Computed values

According to DFT (r2SCAN), B at the Cu/α-Al2O3 coincidence phase boundary, (111) plane of Cu against the Al-terminated (0001) plane of α-Al2O3 (one solute atom per 0.72 nm², matched at 13:4 surface cells, rotated by 13.9°, Al2O3 strained by -4.2% and -4.2%) (remark: not checked against measurements; an idealized interface, with no sites tried inside the Al2O3; the cell's two interfaces act on each other across the thin layer; a lower, rearranged form isn't counted; the fracture surfaces are metastable) has a surface segregation energy of an interstitial solute from bulk Cu onto the Cu fracture surface (< 0 when bound) of -1.35 eV.